Calculated properties

Within DFT (r2SCAN), tetragonal BaAuZnGe2 [I4mm] is found to have a basal-plane resistivity due to electron-phonon scattering at 300 K of 29.54 μΩ·cm, a phonon contribution to the c-axis resistivity at 300 K of 30.06 μΩ·cm, a λ of 0.501 and an electron MFP at 300 K of 8.135 nm.
Sr2IrPtIn4 [Amm2] (on the lattice of Sr2CoIrIn4) was studied in DFT (r2SCAN), where its mean density of states in a window of roughly ±0.2 eV centred on E_F equals 0.469 states/eV per atom.
tetragonal K2MgGeS4 [I-42m] was studied in MACE-MPA-0 (machine-learned potential), where its G_H equals 14.28 GPa, its VRH-averaged elastic modulus E equals 36.40 GPa, its stiffness matrix element C11 equals 45.03 GPa, its stiffness matrix element C12 equals 15.61 GPa, its stiffness matrix element C13 equals 9.97 GPa and its stiffness matrix element C33 equals 88.01 GPa.
Y2GaTe [R-3m] was studied in PET-MAD-S 1.6 (machine-learned potential), where its stiffness matrix element C44 equals 51.77 GPa, its Poisson's ratio (Hill) equals 0.330, its v_L (polycrystal) equals 3.968 km/s, its polycrystalline shear wave velocity equals 1.998 km/s and its Debye temperature derived from elastic moduli equals 219.7 K.
Within DFT (r2SCAN), Cs2CaH4 [I4/mmm] (remark: without LO-TO splitting) is found to have a highest-frequency Γ mode without LO–TO splitting of 1038 cm⁻¹.
Zr3SSe5 [P3m1] (at 1 GPa) was studied in GFN1-xTB (tight binding) (remark: doubtful: it relaxed to a cell whose proportions differ from the given one's by over 8%), where its V/N equals 23.4 Å3/atom.
Within vdW-DF3-opt1, cubic Mg2ScAg [F-43m] is found to have a formation enthalpy of -0.17 eV/atom.
orthorhombic NiAsTe [Pmn21] was studied in DFT (PBEsol), where its Debye temperature derived from elastic moduli equals 306.7 K.
Within r2SCAN+SOC, trigonal Ba3P2O2Se6 [P-3m1] (biaxially strained by -0.75% in the (0001) plane) is found to have a computed direct gap E_g,dir of 1.414 eV.
Within DFT (r2SCAN), hcp In (starting from the Cmcm structure) is found to have a mean density of states in a window of roughly ±0.2 eV centred on E_F of 0.443 states/eV per atom and a Fermi velocity averaged over the Fermi surface of 14.34 10⁵ m/s.
Within DFT (PBEsol), Pd3Sn [Pmmn] is found to have a formation enthalpy of -0.52 eV/atom.
Within DFT (r2SCAN), monoclinic Cu2MnSnSSe3 [Cm] is found to have a crystallographic density D_x of 5.189 g/cm3, a mean distance to the closest neighbouring atom of 2.373 Å, an a-axis length of 8.044 Å, a unit-cell parameter b of 8.054 Å, a c-axis lattice parameter of 6.907 Å and a lattice parameter β (conventional cell) of 125.4 deg.
monoclinic Cs2AuScH6 [Cm] was studied in rev-vdW-DF2 (remark: doubtful: it includes the strain energy of another functional's geometry), where its formation enthalpy equals -0.25 eV/atom.
Within DFT (r2SCAN), tetragonal BaCa2LaCu [P4/mmm] is found to have a formation enthalpy of 0.03 eV/atom.
Within PBEsol+D3(BJ), monoclinic BaSrCa4P4 [C2/m] (remark: doubtful: it includes the strain energy of another functional's geometry) is found to have a BaCa2P2–SrCa2P2 mixing energy (P-3m1 endmembers as reference) of 6.217 meV/atom.
tetragonal Ca2TaO4 [I4/mmm] (at p = 2 GPa) was studied in r2SCAN+rVV10, where its V/N equals 13.2 Å3/atom.